Mg4CoCu3 (P4/mmm) / SevenNet-0 (machine-learned potential) (remark: without LO-TO splitting) / ω_max(Γ): 289 cm-1
La2Cr2CSi2 (I4/mmm) / PBEsol / V/N: 17.8 A^3/atom
Pt2Zn4GaSi (P-6m2) / PET-OMAD-S (machine-learned potential) / isotropic shear modulus μ (Hill approximation): 42.24 GPa / VRH Young's modulus: 114.5 GPa / C11: 219.3 GPa / C12: 138.0 GPa / C13: 65.00 GPa / C33: 221.5 GPa
AlPSSe3 (P1) / HSE06 / computed E_gap: 2.57 eV
Bi2Si3O9 (P63/m) / r2SCAN / V/N: 13.8 A^3/atom
hexagonal FeGe, +3% uniaxial strain along [0001] / r2SCAN / average transverse strain: -0.351 %
RhAg2Cu2Al5 (Cm) / PET-OMat-S (machine-learned potential) / softest optical mode frequency at q = 0 (negative if unstable): 72.43 cm-1
CsK2Ag3C6 (C2/m) / evGW@r²SCAN / computed E_gap: 4.91 eV
C6HF5O (Cc), -2% uniaxial strain along [100] / LDA / strain energy E_s: 0.278 meV atom⁻¹ / σ_uniaxial (tensile > 0): -0.361 GPa
Y3ScIn4 (Im-3m), on the lattice of Y3ScAl4 / PBEsol / density of states within about 0.2 eV of the Fermi energy: 0.394 states/eV per atom
MgCd4Se2Te3 (R3m) / r2SCAN / CBM effective mass: 0.12 m0
VPt5 (P4/mmm) / PET-OMat-S (machine-learned potential) / C44: 75.34 GPa / VRH Poisson's ratio: 0.355 / longitudinal sound velocity v_l (polycrystalline): 4.191 km/s / polycrystalline transverse sound velocity: 1.984 km/s / Debye temperature from elastic constants: 268.5 K
ZrPtSi (Pnma), +3.6% uniaxial strain along [100], other dimensions held / r²SCAN+SOC / strain energy E_s: 18.62 meV atom⁻¹ / σ_uniaxial (tensile > 0): 9.661 GPa
YMnPdGe2 (I-4m2) / GAM / enthalpy of formation: -0.44 eV/atom
GaSH (P1) / evGW@r²SCAN / computed E_gap: 4.09 eV
Cu2GaAlTe2Se2 (C2) / r2SCAN / average of the 4 shortest interatomic distances from the Te site: 2.583 angstrom
Sr2SnH8 (C2/m), -1% biaxial strain in the (001) plane / HSE06 / computed direct band gap: 3.615 eV / strain energy E_s: 0.712 meV atom⁻¹ / mean in-plane stress σ_∥ (positive = tensile): -0.636 GPa
Li3Y3Pd2PtSi3 (Cc) / LC-ωPBE (remark: doubtful: it includes the strain energy of another functional's geometry) / total-energy difference E − E(ordered Imm2): 0.074 meV atom⁻¹
Pt2Ni3Pb4 (P3m1), -0.75% biaxial strain in the (0001) plane / r²SCAN+SOC / computed E_gap: 0.00 eV
Mg3CdZn3O7 (R3m), +2.4% biaxial strain in the (0001) plane, other dimensions held / PBEsol / CBM effective mass: 0.19 m0
Ta2CrMo (P4/mmm) / MACE-MPA-0 (machine-learned potential) (remark: without LO-TO splitting) / ω_max(Γ): 249 cm-1
Sc2YS (R-3m) / LDA / enthalpy of formation: -1.02 eV/atom
MnFeCoNi (I-4m2), at 6 GPa / PBEsol+DMFT / largest long-lived d-shell local moment in the paramagnetic state: 1.766 μB / largest instantaneous d-electron local moment: 2.592 μB / quasiparticle mass enhancement factor m*/m_b: 2.831
V4CrMn (P4/mmm), +2.4% biaxial strain in the (100) plane, other dimensions held / LDA / density of states within about 0.2 eV of the Fermi energy: 0.832 states/eV per atom / strain energy E_s: 23.23 meV atom⁻¹ / mean in-plane stress σ_∥ (positive = tensile): 12.70 GPa
NbNi2 (Fd-3m), -1.6% biaxial strain in the (001) plane / PET-OMat-S (machine-learned potential) / V/N: 12.8 A^3/atom
CdY2Cu2 (P4/mbm) / r²SCAN+D3(BJ) / enthalpy of formation: -0.31 eV/atom
PbCdSSe (Cm) / r2SCAN / m_h* (harmonic average over directions): 0.320 m0
Cs2NaBi (P63/mmc) / PBEsol / isotropic shear modulus μ (Hill approximation): 6.88 GPa / VRH Young's modulus: 17.01 GPa / C11: 22.14 GPa / C12: 7.48 GPa / C13: 6.10 GPa
RuCo2NiAl2 (P3m1) / LDA (remark: doubtful) / softest optical mode frequency at q = 0 (negative if unstable): 164.5 cm-1
MgHgTe2 (Pmn21), +1.5% uniaxial strain along [010] / PBEsol+D3 / CBM effective mass: 0.08 m0
Al7P6Sb (Cm), +1.5% uniaxial strain along [010] / r2SCAN / maximum first-shell bond length around phosphorus: 2.405 angstrom / average transverse strain: -0.377 %
Ca2BiNbO6 (C2/m) / OFR2 / enthalpy of formation: -2.55 eV/atom